With r2SCAN meta-GGA, we obtain for a random substitutional alloy of C0.073Ge0.927 (Fd-3m) a mean nearest-neighbour Ge–Ge distance of 2.45 angstrom, an average Ge–C nearest-neighbor distance of 2.06 angstrom and a mean nearest-neighbour C–C distance of 3.42 angstrom.

Calculations on a random alloy of Ni0.75Cu2.25Pt (Pm-3m) with r2SCAN meta-GGA yield a mean nearest-neighbour Ni–Ni distance of 2.54 angstrom, an average Ni–Cu nearest-neighbor distance of 2.60 angstrom, an average Ni–Pt nearest-neighbor distance of 2.59 angstrom, a mean nearest-neighbour Cu–Cu distance of 2.60 angstrom and an average Cu–Pt nearest-neighbor distance of 2.60 angstrom.

With r²SCAN+U, we obtain for a random substitutional alloy of Bi2Fe2Al2O9 (Pbam) an average Fe–O nearest-neighbor distance of 1.96 angstrom and an average Al–O nearest-neighbor distance of 1.86 angstrom.

With r²SCAN+rVV10, we obtain for a random substitutional alloy of Hf0.741Sn0.259Se2 (P-3m1) an average Sn–Se nearest-neighbor distance of 2.71 angstrom and an average Hf–Se nearest-neighbor distance of 2.68 angstrom.

Calculations on a random substitutional alloy of Cr0.262Mo0.738Si2 (P6222) with r2SCAN meta-GGA yield an average Mo–Si nearest-neighbor distance of 2.60 angstrom and an average Cr–Si nearest-neighbor distance of 2.55 angstrom.

Calculations on a random substitutional alloy of V3Se3Te (C2/m) with r2SCAN meta-GGA yield an average V–Se nearest-neighbor distance of 2.60 angstrom and an average V–Te nearest-neighbor distance of 2.74 angstrom.

Calculations on a random substitutional alloy of Nb0.375Hf0.625O2 (P21/c) with r2SCAN meta-GGA yield an average Hf–O nearest-neighbor distance of 2.14 angstrom and an average Nb–O nearest-neighbor distance of 2.12 angstrom.

With r²SCAN+U, we obtain for a random substitutional alloy of LuNi0.875V0.125O3 (Pnma) an average V–O nearest-neighbor distance of 1.89 angstrom and an average Ni–O nearest-neighbor distance of 1.99 angstrom.

With r²SCAN+rVV10, we obtain for a random substitutional alloy of CuAl0.35In0.65Te2 (I-42d) an average In–Te nearest-neighbor distance of 2.80 angstrom and an average Al–Te nearest-neighbor distance of 2.65 angstrom.

With r²SCAN+U, we obtain for a random substitutional alloy of Ti1.5V1.5O5 (C2/c) an average V–O nearest-neighbor distance of 2.04 angstrom and an average Ti–O nearest-neighbor distance of 2.00 angstrom.

With r2SCAN meta-GGA, we obtain for a random alloy of CuIn0.125B0.875Se2 (I-42d) an average In–Se nearest-neighbor distance of 2.53 angstrom and an average B–Se nearest-neighbor distance of 2.10 angstrom.

With r²SCAN+rVV10, we obtain for a random substitutional alloy of V0.25W0.75S2 (R3m) an average W–S nearest-neighbor distance of 2.40 angstrom and an average V–S nearest-neighbor distance of 2.36 angstrom.

Calculations on a random alloy of Mn0.233Sc0.767Ni (Pm-3m) with r2SCAN meta-GGA yield an average Mn–Ni nearest-neighbor distance of 2.63 angstrom and an average Sc–Ni nearest-neighbor distance of 2.70 angstrom.

Calculations on a random substitutional alloy of Ag3Sn0.75Sb0.25 (Pmmn) with r2SCAN meta-GGA yield an average Ag–Sn nearest-neighbor distance of 2.99 angstrom and an average Ag–Sb nearest-neighbor distance of 3.02 angstrom.

Calculations on a random substitutional alloy of SrBiSbO6 (P-31m) with r2SCAN meta-GGA yield an average Bi–O nearest-neighbor distance of 2.11 angstrom and an average Sb–O nearest-neighbor distance of 2.00 angstrom.

Calculations on a random substitutional alloy of GdTi0.5V0.5O3 (Pnma) with r²SCAN+U yield an average V–O nearest-neighbor distance of 2.07 angstrom and an average Ti–O nearest-neighbor distance of 2.00 angstrom.